Computed values

* (101) surface of α-cristobalite SiO2 with a single-silanol density of 4.9 nm⁻², etch step (*NH)(*O)2SiF + HF(g) + HF(g) → (*NH)(*O)SiF2 + *OH + HF(g) (HF breaking the Si-O back bond, with a second HF as the proton's relay; NH in place of one of the site's O neighbours), 1.63 nm² slab model: HSE06-D3(BJ)//r²SCAN+rVV10 with a ωB97M-V cluster correction (remark: not checked against measurements) simultaneous adsorption energy of both reactant molecules (below zero when bound) -1.20 eV, ΔE_rxn with reactants and products at infinite separation 0.21 eV, ΔE (separated reactants → adsorbed products) -0.27 eV